First-principles data

With r2SCAN, we obtain for SrBiO2I (space group Cmcm) an electron-polaron mass m_pol of 1.1 m0 and a h⁺ polaron eff. mass of 7.6 m0.